Calculated properties

the reaction SiClOCH3* → CH3O* + SiCl* on Si-terminated ZrSi2(021) (axes c < a < b) was studied in rev-vdW-DF2 (remark: not checked against measurements), where its reaction energy with each species adsorbed separately equals -0.76 eV. Within r²SCAN on r²SCAN+rVV10 geometries, an O atom (bonded to C, and to Hf of the surface) of intact adsorbed COS on hydroxylated ($\bar{1}$11) face of monoclinic-phase HfO$_2$ bearing 2.3 terminal and 2.3 bridging OH groups per square nanometer (adsorption density 0.76 nm⁻²) (remark: at best metastable, as a reacted form is lower) is found to have a ground-state partial charge on O from Bader analysis of -1.22 e, a net Bader charge of the core-ionized oxygen atom, core-hole charge included of -0.71 e and an extra electrons in the adsorbate's Bader volumes with the core hole relative to the ground state (overestimate of charge transfer) of 0.31. Within PBE0-D3(BJ) on r²SCAN+rVV10 geometries, the reaction Si-C + HBr → Si-Br + H-C of one molecule with one Si-C bond in hydrogen-free a-SiOC containing 9 at.% carbon (Si$_{42}$C$_{10}$O$_{64}$ cell) (scission of one typical 1.89 Å bond, first shell of attacked Si: 3 O + 1 C, of departing C: 4 Si, Si–C–Si angles involving this bond 107°, 114° and 117°) (remark: the same calculation in r2SCAN+rVV10 missed its lab check on reaction energies; the glass is a bond-switching model; the molecule splits at another bond first) is found to have an energy of reaction from the separated gas molecule and glass, negative when energetically favored of 2.23 eV. An H atom (neighbours Zn at 1.78 Å (which has 3 O), Zn at 1.79 Å (3 O), Zn at 1.92 Å (3 O); nearest O at 2.92 and 2.93 Å) at an O vacancy holding two H (charge 0; as two H on metals; the missing O was bonded to 4 Zn; nearest metals Zn at 1.6 Å, Zn at 2.1 Å, Zn at 2.1 Å, Zn at 2.7 Å and Zn at 3.5 Å) in gallium zinc oxide (amorphous, 1 Ga per 5 Zn) was studied in r2SCAN meta-GGA (remark: such values missed their lab check, which had only other elements; a learned potential made the glass; includes a lasting rearrangement of the glass), where its ²H quadrupole coupling constant C_Q equals -0.039 MHz and its quadrupolar asymmetry parameter η$_Q$ equals 0.70. Within a mean-field microkinetic model on rev-vdW-DF2 (worse than guessing on published processes), thermally activated (plasma-free) ALD of RuAl on RuAl(110) exposing both Al and Ru, half-cycles in the order RuH$_2$(PF$_3$)$_4$, AlH(CH$_3$)$_2$ (doses: 10 Pa for 2 s then 100 Pa for 10 s, with 5 s purges) (remark: this model missed its lab check; growth from the precursor alone may be false; no growth of RuAl, with solid C favoured; that may be false, as this functional puts deposition too far uphill) is found to have a net Al atom uptake per ALD cycle at 100 °C of 0.00 atoms/nm² and a net Ru atom uptake per ALD cycle at 100 °C of 0.00 atoms/nm². Y substituting for La in hexagonal lanthanum oxide (space group P$\bar{3}$m1) (charge -1, spin 1/2, about Cs symmetry, nucleus: La with 7 O at 2.32 to 2.75 Å, 3.87 Å from the atom with the most spin) was studied in HSE06 hybrid DFT (remark: hardly checked against measurements for such a metal; the defect's images may have set the spin's place; the orbital term is left out, and may be large; the isotropic part lacks core polarization), where its ¹³⁹La isotropic hyperfine coupling constant equals 14.7 MHz and its b(¹³⁹La) (A∥ = a$_{iso}$ + 2b) equals 0.36 MHz. A Be–Y defect pair (Be$_{\mathrm{Al}}$–Y$_{\mathrm{Al}}$) in wurtzite aluminum nitride (space group P6$_3$mc) (charge 0, spin 1/2, about C1 symmetry, nucleus: N with 1 Be at 1.83 Å, 2 Al at 1.92 to 1.94 Å and 1 Y at 2.19 Å, with the most spin) was studied in DD-PBE0 on HSE06 geometries, where its ¹⁴N isotropic hyperfine coupling constant equals 33.4 MHz, its axial part b of the ¹⁴N hyperfine interaction (A∥ = a$_{iso}$ + 2b) equals 32.5 MHz, its ¹⁴N nuclear quadrupole coupling constant equals 4.67 MHz and its integrated spin magnetization in the atom's Voronoi volume equals 0.683 electrons. Ti(CH$_3$)Cl$_3$ on I-covered, Si-terminated TiSi$_2$(111) (C54 phase, I coverage 5.9 nm⁻²) (periodic surface cell of 1.36 square nanometres) was studied in rev-vdW-DF2 (remark: this method missed its lab check on clean surfaces; an adsorbed state may be short-lived; the layer has a lower arrangement that the search missed; it binds differently on the clean surface), where its change in adsorption energy relative to the clean surface (positive = weaker binding) equals 0.64 eV. monoclinic (P21/c) ZrO2 with N on 3.12% of the anion sites and compensating vacancies on 1.56% of the O sites (clamped to the polar phase's (111) plane at 0% biaxial strain, in its own lowest orientation, Zr32O61N2 cell) was studied in HSE06 on r²SCAN+rVV10 geometries (remark: not checked against measurements; the monoclinic phase is strongly distorted), where its energy relative to the polar orthorhombic Pca2_1 film equals 16.7 meV per formula unit. Within DFT (PBEsol), the band of the symmetric Mo-Cl stretch of Cl bonded to Mo (one mode per cell) at the reacting site before the step O-MoCl4* + H2S → O-MoCl3(SH)* + HCl (earlier: MoCl5 binds at O-H and loses Cl as HCl) on α-cristobalite SiO2(101) with 4.9 single silanols per nm² (1.6 nm² cell) (remark: such values missed their lab check in r2SCAN+rVV10) is found to have a harmonic frequency of 403 1/cm. Within harmonic transition-state theory on RPBE//rev-vdW-DF2, the reaction Ir(acac)(CO)2* + O* → Ir(CO)2* + CH3C(O)2CHC(CH3)O* on Ir(111) precovered with 5.0 O per nm² (1.61 nm² cell, acac: acetylacetonate) (remark: the barrier may be too high, as the path starts above the reactants' lowest state; only an estimate, as no saddle converged; may be too fast, as any rise to the separated fragments isn't counted) is found to have a log10(k$_f$/s⁻¹) at 200 °C, per site at unit coverages of -8.8, a log10(k$_f$/s⁻¹) at 300 °C, per site at unit coverages of -4.9 and a log10(k$_f$/s⁻¹) at 400 °C, per site at unit coverages of -2.1. A Ga atom (with a share of the trapped electrons; neighbours O at 1.91, 1.93 and 1.94 Å; nearest metal Ga at 2.52 Å; 1.52 Å from the defect) at an O vacancy (charge 0; the missing O was bonded to 2 Ga and 1 Zn; nearest metals Ga at 1.5 Å, Ga at 1.6 Å, Zn at 2.7 Å, Ga at 3.0 Å and Ga at 3.5 Å) in amorphous multicomponent oxide with In, Ga and Zn cations in a mole ratio of 1:4:1 was studied in r2SCAN meta-GGA (remark: such values missed their lab check; a learned potential made the glass), where its ⁷¹Ga quadrupolar coupling constant C_Q equals 35.5 MHz and its quadrupolar asymmetry parameter η$_Q$ equals 0.29. Within PBEsol on HSE06 geometries, a Be–N defect pair (Be$_{\mathrm{C}}$–N$_{\mathrm{C}}$) in diamond (carbon) (charge 0, spin 1/2, about Cs symmetry, nucleus: C with 3 C at 1.50 to 1.53 Å and 1 Be at 1.64 Å, 2.7 Å from the atom with the most spin, mean of 2 alike) is found to have a ¹³C Fermi contact term a of 13.5 MHz, an anisotropic ¹³C HFC A$_{aniso}$ (A∥ = A$_{iso}$ + 2A_aniso) of 8.26 MHz and an integrated spin magnetization in the atom's Voronoi volume of 0.064 electrons. Hf on Al's site next to N on O's site in alpha-Al2O3 (space group R-3c) (charge -1, spin 1/2, about C1 symmetry, nucleus: O with 4 Al at 1.85 to 1.98 Å, 3.36 Å from the atom with the most spin) was studied in HSE06 hybrid DFT, where its isotropic hyperfine interaction with the oxygen-17 nucleus equals -12.1 MHz, its anisotropic ¹⁷O hyperfine coupling constant b (A∥ = a + 2b) equals -1.23 MHz, its ¹⁷O C$_Q$ equals 2.28 MHz, its electric field gradient asymmetry parameter equals 0.39, its integrated spin magnetization in the atom's Voronoi volume equals 0.022 electrons and its atomic s spin population ρ$_s$ (PAW sphere) equals 0.001 electrons. Within HSE06 hybrid DFT, an O vacancy near the interface of HfO2/SiO2 on Si(001) (model 2) (4.6 Å into the amorphous HfO2 from interface 3, the second interface of SiO2 with HfO2, at a site bonded to 3 Hf) (remark: one site in one model) is found to have a total spin magnetic moment (q = +1) of 1 Bohr magnetons, a shortest Hf-Hf distance across the vacancy in charge state +1 of 3.71 Å and a Hirshfeld spin population of the most spin-polarized atom, Hf, charge state +1 of 0.58 Bohr magnetons. A Si dangling bond (backed by three Si, a centre of the Pb family) near the interface of (001) silicon with a Si$_4$O$_5$N$_2$ overlayer (0.9 Å into the Si from interface 1, total charge 0, reaction: Si• + H2 → Si-H + H) was studied in r2SCAN meta-GGA (remark: one path at one site in one model; the same calculation in HSE06 missed its lab check), where its reaction energy referenced to isolated reactants, with the products fully separated equals 1.47 eV. Within rev-vdW-DF2 with HSE06 band edges, K substituting for B in cubic boron arsenide (space group F$\bar{4}$3m) (atoms exchanged with reservoirs of the pure elements) (remark: not converged with the cell's size; not checked against measurements) is found to have a formation energy (E$_F$ = E$_g$/2) of 6.81 eV and an equilibrium charge state for a mid-gap Fermi level of 0.00 e. Within DD-PBE0 on HSE06 geometries, Ru substituting for Ti in rutile (titanium dioxide) (charge +2, spin 1, about C2 symmetry, nucleus: O with 3 Ti at 1.93 to 1.99 Å, 3.98 Å from the atom with the most spin, mean of 2 alike) is found to have an isotropic hyperfine interaction with the oxygen-17 nucleus of -0.51 MHz, an anisotropic ¹⁷O hyperfine coupling constant b (A∥ = a + 2b) of -0.54 MHz, a ¹⁷O C$_Q$ of 1.46 MHz and an integrated spin magnetization in the atom's Voronoi volume of 0.005 electrons. A C atom (bonded to 3 H and O; one of 4 alike) of intact adsorbed Ti(OMe)4 on Si(100)-(2×1) with every dimer capped by one OH and one H, the OH groups aligned on one side of the row (adsorption density 0.85 nm⁻²) was studied in r²SCAN ΔSCF on r²SCAN+rVV10 geometries (remark: its lab check passed, but had no case like this; the surface is metastable, as it has a lower form; at best metastable, as a reacted form is lower), where its BE(C 1s) relative to E$_{vac}$ of the surface prior to adsorption (single-line experimental calibration) equals 291.09 eV. An In atom (bonded to 5 O at 2.04 to 2.19 Å) in amorphous In-Ga oxide (In:Ga = 2:1) (defect-free, quenched sample 6) was studied in LAK on r²SCAN geometries (remark: such values missed their lab check, which had only other elements; a learned potential made the glass), where its quadrupole coupling constant C_Q of ¹¹⁵In equals -228 MHz. Ordered Co-for-Ti substitution (1 per 8 Ti sites) in titanium nitride (space group Fm$\bar{3}$m) (neutral Ti7CoN8 cell of symmetry Fm-3m, in tension along [100], other stresses relaxed) was studied in r2SCAN meta-GGA, where its total magnetic moment of the 16-atom cell at a tensile strain of 12.5% equals 2.32 Bohr magnetons, its total magnetic moment of the 16-atom cell at a tensile strain of 15% equals 2.14 Bohr magnetons, its total magnetic moment of the 16-atom cell at a tensile strain of 17.5% equals 1.93 Bohr magnetons and its total magnetic moment of the 16-atom cell at a tensile strain of 20% equals 1.81 Bohr magnetons. Within r2SCAN meta-GGA, an O atom (bonded to 1 In, 2 Ga and 1 Zn; 2.51 Å from the defect) at an O vacancy (charge +2; the missing O was bonded to 2 In, 1 Ga and 1 Zn; nearest metals In at 2.3 Å, Zn at 2.3 Å, In at 2.9 Å, Ga at 2.9 Å and Ga at 3.4 Å) in amorphous multicomponent oxide with In, Ga and Zn cations in a mole ratio of 2:3:1 (remark: not checked against measurements; a learned potential made the glass; without the cell's charged background, about 0.2 eV higher per unit of positive charge; with the core hole its sign may differ) is found to have an O 1s binding energy shift in the initial-state approximation, relative to the O mean in the pristine film of 0.55 eV and a defect-induced initial-state shift in the O 1s binding energy of the same atom of 0.54 eV. A complex of vanadium substituting for Si and a Si-site vacancy in 4H-silicon carbide (hexagonal and quasi-cubic Si sites, net spin 0 μB at charge +1 and 1 μB at charge 0, metastable configuration at charge +1) was studied in DD-r²SCAN (remark: the same atoms are lower as another defect; the spin is unsure; may be a broken-symmetry spin state; such barriers missed their lab check, and real ones can be far lower), where its classical hole-capture energy barrier from the crossing of the configuration-coordinate curves, initial charge 0 equals 0.00 eV and its Marcus hole-capture barrier, q = 0 equals 0.00 eV. Within rev-vdW-DF2, Mo(C$_6$H$_6$)$_2$* → Mo(C$_6$H$_6$)* + C$_6$H$_6$* on silicon-terminated tetragonal MoSi$_2$(112) with 15.7 preadsorbed Si atoms/nm² (periodic surface cell of 1.65 square nanometres) (remark: this method missed its lab check on clean surfaces' barriers; the search may have missed a lower arrangement of the layer; the layer is metastable; the path may rise further; only an estimate, as no saddle converged) is found to have an activation energy from the adsorbed reactant of 0.32 eV and an energy of the activated complex relative to the reactant in the gas phase of -0.74 eV. Within r²SCAN+rVV10, brittle cleavage parallel to the (0001) crystallographic plane of tin disulfide (space group P$\bar{3}$m1) (1T, fracture plane between atomic planes 3.03 Å apart, S termination on both cleaved faces) is found to have a longitudinal stiffness coefficient C$_{nnnn}$ along the plane normal n of 27 GPa. A neutral N atom on Sb's site in bare AlSb(110) (1.61 nm² simulation cell) was studied in r²SCAN+rVV10, where its net Bader charge on the N atom in the outermost atomic layer equals -2.42 e, its QTAIM charge of the N atom in the second atomic layer equals -2.52 e, its Bader charge of N in the second subsurface layer equals -2.48 e, its q(N), Bader, 4th atomic layer equals -2.48 e and its sixth-layer N Bader charge equals -2.47 e. CHCCCHCO adsorbed on Rh(100) was studied in rev-vdW-DF2, where its d(C_ads–Rh_surf), shortest equals 1.98 Å, its d(O_ads–Rh_surf), shortest equals 2.33 Å, its C-H bond length of the adsorbed species equals 1.10 Å, its longest C–C bond in the adsorbed species equals 1.45 Å and its C-O bond length of the adsorbed species equals 1.31 Å. A zinc divacancy (V$_{\mathrm{Zn}}$–V$_{\mathrm{Zn}}$) in zinc-blende ZnSe (charge state -2) was studied in r2SCAN meta-GGA, where its net atomic charge from Bader analysis for one Se atom 4.2 Å from the center of the defect equals -0.81 e, its mean Bader charge on 2 Zn atoms at 4.4 Å from the defect centre equals 0.78 e, its mean Bader charge on 2 Zn atoms at 5.1 Å from the defect centre equals 0.79 e, its mean Bader charge on 2 Zn atoms at 5.2 Å from the defect centre equals 0.78 e, its net atomic charge from Bader analysis for one Zn atom 5.9 Å from the center of the defect equals 0.79 e and its net atomic charge from Bader analysis for one Zn atom 6.3 Å from the center of the defect equals 0.77 e. Within r²SCAN ΔSCF on r²SCAN+rVV10 geometries, a C atom (in CH3; bonded to 3 H, and to 3 W of the surface) of the adsorbed product of the step AlMe3 → AlMe2* + Me* on W(110) with one threefold-site O atom per two top-layer W atoms (2×1 periodicity) (adsorption density 0.88 nm⁻²) (remark: its lab check passed, but had no case like this; the product may have lower forms) is found to have a C 1s binding energy (referenced to the Fermi level, calibrated to one measured line) of 283.90 eV. Sb diffusing by the vacancy mechanism in trimolybdenum silicide (space group Pm$\bar{3}$n) (Mo sublattice, paired with V_Mo, rich limits at the elemental references or the onset of spontaneous vacancy formation, other compounds not considered) was studied in r2SCAN meta-GGA (remark: this method missed its lab check; an upper bound; diffusion in real samples may be far faster), where its activation energy of diffusion with equilibrium vacancies, Mo-rich equals 3.60 eV and its activation energy of diffusion with equilibrium vacancies, Si-rich equals 3.16 eV. Within HSE06 ΔSCF on r²SCAN+rVV10 geometries, a Si atom (bonded to 3 H and N, and to O of the surface) of intact adsorbed SiH3(NiPr2) on clean monoclinic ZrO$_2$($\bar{1}$11) surface (adsorption density 0.75 nm⁻²) (remark: its lab check passed, but had no case like this) is found to have a BE(Si 2p3/2) relative to E$_{vac}$ of the surface prior to adsorption (single-line experimental calibration) of 105.97 eV. An O atom (bonded to 1 Ga and 3 Zn; 3.55 Å from the defect) at interstitial H (charge +1; as a hydroxyl; nearest metals Zn at 2.3 Å, Ga at 2.3 Å, Zn at 2.8 Å, Ga at 2.9 Å and Ga at 3.0 Å) in amorphous multicomponent oxide with In, Ga and Zn cations in a mole ratio of 1:3:2 was studied in r2SCAN meta-GGA (remark: such values missed their lab check; a learned potential made the glass; includes a lasting rearrangement of the glass), where its ¹⁷O quadrupolar coupling constant C_Q equals 2.74 MHz and its quadrupolar asymmetry parameter η$_Q$ equals 0.78.